formula, case, method, remark, Fermi level above the 4H-SiC VBM at which charge states +2 and 0 have equal formation energy [eV]
an O vacancy near the interface of SiO2 on the polar faces of 4H-SiC, "3.8 Å into the amorphous SiO2 from interface 2, the C face, (000-1), of 4H-SiC against SiO2, at a site bonded to 2 Si", HISS, one site in one model; the same calculation in HSE06 missed its lab check, 1.85